The reaction N-Ta(NtBu)(NEt2)2* + N2H4 → N-Ta(NtBu)(NEt2)(NHNH2)* + HNEt2 (co-reactant's ligand exchange; following N-H* + Ta(NtBu)(NEt2)3 → N-Ta(NtBu)(NEt2)2* + HNEt2; the grafted Ta is bonded to one NH of the surface) on β-Si₃N₄(0001) surface with 6.0 NH₂/nm² and 6.0 NH/nm² (slab area 1.50 nm² per cell) was studied in r2SCAN+rVV10 (remark: this method missed its lab check on barriers; a higher saddle may lie on the way; includes a rearrangement after desorption), where its overall Ea (max. rise from any state to a later state, incl. desorption) equals 0.96 eV.

the formation of Al(N(CH₃)₂)3* and Cl* from Al(N(CH₃)₂)3Cl* on the NiAl(100) slab terminated by Al atoms was studied in harmonic transition-state theory on rev-vdW-DF2 (remark: this method missed its lab check on barriers; DFT didn't follow the whole path), where its log10 kf(200 °C) in s⁻¹ equals 8.0, its log10 kf(300 °C) in s⁻¹ equals 8.9, its log10 kf(400 °C) in s⁻¹ equals 9.6 and its log10 of the reverse rate constant in s⁻¹ at 300 °C, per site at unit coverages equals 4.5.

CCHCHCO* dissociation to CCHCHC* + O* at the (111) surface of platinum was studied in harmonic transition-state theory on RPBE//rev-vdW-DF2, where its log10 kf(200 °C) in s⁻¹ equals -16.7, its log10 kf(300 °C) in s⁻¹ equals -11.6, its log10 kf(400 °C) in s⁻¹ equals -8.1 and its log10 of the reverse rate constant in s⁻¹ at 300 °C, per site at unit coverages equals 1.5.

One He atom in amorphous Y2O3 (at one cell's bottleneck, in a ring of 3 Y and 3 O atoms, centred 1.77 Å from the nearest atom of the undisturbed glass, closest contact He to O 2.06 Å) was studied in r2SCAN on r2SCAN+rVV10 geometries (remark: not checked against measurements; a learned potential made the glass; bonds of the glass change; counted from a lower form of the glass), where its activation energy for permeation, from the gas phase to the top of the easiest path through the glass equals 1.68 eV and its activation energy for diffusion, from the most stable site to the top of the easiest path through the glass equals 1.38 eV.